Computed values

crystal, system, functional, remark, lowest-formation-energy charge state with the Fermi level at the valence band edge of amorphous Si3N4 [e], stable charge q with the Fermi energy at the amorphous Si3N4 conduction-band edge [e]
N vacancy near the interface of SiO2 on Si3N4, "within a-Si3N4, 0.7 Å beyond interface 1, first shell of 3 Si", HISS, one site in one model; shallow levels aren't counted; the defect moves or rebonds away from this site, 1, -1